Simulation summary

Ta<sub>4</sub>Nb<sub>3</sub> [R-3m, no. 166], (0001) surface plane, 13.2 Å thick
functional: HSE06
calculated band gap: 0.00 eV

ordered Cd<sub>0.4</sub>Zn<sub>0.6</sub>S [Cm, no. 8], (010) surface plane, 3.9 Å thick
functional: PBEsol
calculated band gap: 2.45 eV

AgIBr<sub>2</sub> [C2/m, no. 12], (100) surface plane, 3.7 Å thick
functional: sX-LDA
calculated band gap: 1.71 eV

Cd2STe [R3m], (11-20) surface, 8.7 Å film
functional: HSE06
calculated band gap: 2.25 eV

LiSn3BiTe5, (11-20) film, about 9 Å thick (on the ordered crystal's own axes), with Ge for the outermost Sn
functional: HSE06
calculated band gap: 0.84 eV

ordered Ga<sub>0.4</sub>Al<sub>0.6</sub>P<sub>0.2</sub>As<sub>0.8</sub> [Imm2, no. 44]
functional: LAK
calculated band gap: 2.04 eV

ordered Sb<sub>2</sub>AsTe<sub>1.5</sub>Se<sub>0.5</sub> [Cm, no. 8]
functional: rev-vdW-DF2
calculated band gap: 0.00 eV

La<sub>3</sub>Pd<sub>2</sub>NiSn<sub>3</sub> [P-62m, no. 189], (10-10) surface plane, 19.7 Å thick
functional: HSE06
calculated band gap: 0.00 eV

Sc<sub>3</sub>RuPd<sub>2</sub> [P4/mmm, no. 123], (101) surface plane, 9.2 Å thick
functional: PBEsol
calculated band gap: 0.00 eV

RaI3Br [P1]
functional: PBEsol
calculated band gap: 1.63 eV

CaLa2Te3 [P-3m1], (10-10) surface, 11.7 Å film
functional: v2-sregTM
calculated band gap: 0.00 eV

FeRuCo<sub>4</sub>Ga<sub>8</sub> [P4/mmm, no. 123]
functional: PBEsol
calculated band gap: 0.00 eV

CaAlAsO [P6<sub>3</sub>mc, no. 186], (11-20) surface plane, 5.8 Å thick
functional: PBEsol
calculated band gap: 1.66 eV

K<sub>4</sub>ZnSb<sub>2</sub> [R-3m, no. 166], (11-20) surface plane, 14.8 Å thick
functional: HSE12
calculated band gap: 1.18 eV

YTiPd<sub>6</sub> [Pmm2, no. 25]
functional: LDA
calculated band gap: 0.00 eV

ordered In<sub>0.5</sub>Al<sub>0.5</sub>P<sub>0.25</sub>As<sub>0.75</sub> [P3m1, no. 156]
functional: r2SCAN
calculated band gap: 1.01 eV